orthorhombic SrCuO2 (Cmcm) by r2SCAN+D3(BJ)-ATM => D(E) averaged from about 0.4 eV below to about 0.4 eV above EF 0.173 states/eV per atom